Computed values

With r2SCAN+rVV10, we obtain for Cd2TeSe (R3m) an rms displacement of Cd along c at 298 K of 0.165 Å, a root-mean-square displacement of cadmium perpendicular to the c axis at 298 K of 0.159 Å, an rms displacement of Te along c at 298 K of 0.143 Å, a root-mean-square displacement of tellurium perpendicular to the c axis at 298 K of 0.148 Å, an rms displacement of Se along c at 298 K of 0.147 Å and a root-mean-square displacement of selenium perpendicular to the c axis at 298 K of 0.131 Å.
With r2SCAN+rVV10, we obtain for Cu2ZnGeTe3S (Cm) a Cu rms displacement from equilibrium along a, ⟨u_a²⟩^(1/2), at 298 K of 0.125 Å, a Cu rms displacement from equilibrium along b, ⟨u_b²⟩^(1/2), at 298 K of 0.123 Å, an rms displacement of Cu along c at 298 K of 0.125 Å, a Zn rms displacement from equilibrium along a, ⟨u_a²⟩^(1/2), at 298 K of 0.119 Å, a Zn rms displacement from equilibrium along b, ⟨u_b²⟩^(1/2), at 298 K of 0.116 Å and an rms displacement of Zn along c at 298 K of 0.120 Å.
With r2SCAN+rVV10, we obtain for orthorhombic GeAsS (#52) a S rms displacement from equilibrium along a, ⟨u_a²⟩^(1/2), at 298 K of 0.135 Å, a S rms displacement from equilibrium along b, ⟨u_b²⟩^(1/2), at 298 K of 0.129 Å and an rms displacement of S along c at 298 K of 0.128 Å.
Calculations on monoclinic SnCdCu$_{2}$Se$_{2}$S$_{2}$ (#5) with DFT-r2SCAN yield a S rms displacement from equilibrium along a, ⟨u_a²⟩^(1/2), at 298 K of 0.102 Å, a S rms displacement from equilibrium along b, ⟨u_b²⟩^(1/2), at 298 K of 0.106 Å and an rms displacement of S along c at 298 K of 0.107 Å.
With DFT-r2SCAN, we obtain for rhombohedral TaLiTeO$_{6}$ (#146) an rms displacement of O along c at 298 K of 0.078 Å and a root-mean-square displacement of oxygen perpendicular to the c axis at 298 K of 0.074 Å.
With DFT-r2SCAN, we obtain for NiAs-type titanium monoantimonide an rms displacement of Ti along c at 298 K of 0.074 Å, a root-mean-square displacement of titanium perpendicular to the c axis at 298 K of 0.090 Å, an rms displacement of Sb along c at 298 K of 0.081 Å and a root-mean-square displacement of antimony perpendicular to the c axis at 298 K of 0.078 Å.
Calculations on rhombohedral Mn$_{2}$ZnGeO$_{6}$ (#146) with r2SCAN+U yield an rms displacement of Zn along c at 298 K of 0.097 Å, a root-mean-square displacement of zinc perpendicular to the c axis at 298 K of 0.075 Å, an rms displacement of Mn along c at 298 K of 0.067 Å, a root-mean-square displacement of manganese perpendicular to the c axis at 298 K of 0.064 Å, an rms displacement of Ge along c at 298 K of 0.064 Å and a root-mean-square displacement of germanium perpendicular to the c axis at 298 K of 0.058 Å.
With DFT-r2SCAN, we obtain for trigonal BaRuAs$_{2}$O$_{8}$ (#147) a root-mean-square displacement of ruthenium perpendicular to the c axis at 298 K of 0.066 Å.
With DFT-r2SCAN, we obtain for orthorhombic AlBiO$_{3}$ (#26) an O rms displacement from equilibrium along a, ⟨u_a²⟩^(1/2), at 298 K of 0.079 Å, an O rms displacement from equilibrium along b, ⟨u_b²⟩^(1/2), at 298 K of 0.080 Å and an rms displacement of O along c at 298 K of 0.077 Å.
Calculations on triclinic Ag₂BaGeTe₃Se (P1) with r2SCAN+rVV10 yield an Ag rms displacement from equilibrium along a, ⟨u_a²⟩^(1/2), at 298 K of 0.237 Å, an Ag rms displacement from equilibrium along b, ⟨u_b²⟩^(1/2), at 298 K of 0.227 Å, an rms displacement of Ag along c at 298 K of 0.326 Å, a Ba rms displacement from equilibrium along a, ⟨u_a²⟩^(1/2), at 298 K of 0.147 Å, a Ba rms displacement from equilibrium along b, ⟨u_b²⟩^(1/2), at 298 K of 0.132 Å and an rms displacement of Ba along c at 298 K of 0.129 Å.
With DFT-r2SCAN, we obtain for monoclinic ZrCaSi$_{2}$O$_{7}$ (#5) a Ca rms displacement from equilibrium along a, ⟨u_a²⟩^(1/2), at 298 K of 0.097 Å, a Ca rms displacement from equilibrium along b, ⟨u_b²⟩^(1/2), at 298 K of 0.072 Å, an rms displacement of Ca along c at 298 K of 0.130 Å, a Zr rms displacement from equilibrium along a, ⟨u_a²⟩^(1/2), at 298 K of 0.060 Å, a Zr rms displacement from equilibrium along b, ⟨u_b²⟩^(1/2), at 298 K of 0.059 Å and an rms displacement of Zr along c at 298 K of 0.061 Å.
With DFT-r2SCAN, we obtain for Ge2B2O5 (P1) an O rms displacement from equilibrium along a, ⟨u_a²⟩^(1/2), at 298 K of 0.100 Å, an O rms displacement from equilibrium along b, ⟨u_b²⟩^(1/2), at 298 K of 0.101 Å and an rms displacement of O along c at 298 K of 0.083 Å.